{"formula": "Mg1 Pt2 Sc1", "sg": "P4/mmm", "xc": "r2SCAN, for the best-conducting or the mean polarisation", "remark": "above a zero of ε1 at 1.32 eV that is too damped to count", "energy of the lowest plasmon for the best-conducting or the mean polarisation [eV]": 12.41}
{"formula": "Mg2 Pd2 Sr1", "sg": "I4/mmm", "xc": "r2SCAN, for the best-conducting or the mean polarisation", "energy of the lowest plasmon for the best-conducting or the mean polarisation [eV]": 6.58}
{"formula": "BaPtSi", "sg": "P213", "xc": "r2SCAN, for the best-conducting or the mean polarisation", "remark": "above a zero of ε1 at 0.51 eV that is too damped to count", "energy of the lowest plasmon for the best-conducting or the mean polarisation [eV]": 12.31}
{"formula": "KW2O6", "sg": "P4/m", "case": "wavelength: 633, thickness: 10", "xc": "r2SCAN, for the best-conducting or the mean polarisation", "energy of the lowest plasmon for the best-conducting or the mean polarisation [eV]": 2.12}